Computed values

At the r2SCAN+rVV10 level, Ba2MgAu3Sb4 (space group P-4m2) shows an interband ε2 (3 eV) of 16 and an interband ε2 (5 eV) of 6.8.
According to r2SCAN, L10 PdPt (space group P4/mmm) has a mean Bader basin volume (Pd) of 13.9 Å³ and a mean Bader basin volume (Pt) of 16.3 Å³.